Simulation summary

We ran HSE06 on a Cu dopant on an Y site (Cu<sub>Y</sub>) in cubic Y<sub>2</sub>O<sub>3</sub> (Ia-3) (charge +1, spin 1/2, on the Y site with 6 O at a mean 2.28 Å, about C1 symmetry, nucleus: Y with 6 O at 2.21 to 2.37 Å, 2.37 Å from the atom with the most spin) (remark: hardly checked against measurements for such a metal; the isotropic part lacks core polarization) and found that its isotropic part of the ⁸⁹Y hyperfine tensor is 5.00 MHz and its axial component b of the ⁸⁹Y hyperfine tensor (where A∥ = a + 2b) is 0.19 MHz.